Task: estimate the GGA-PBEsol result for a (100)-oriented surface of molybdenum diphosphide (MoP2) (C2/m) (11.1 Å film).
Answer: density of states within about 0.2 eV of the Fermi level 0.385 states/eV per atom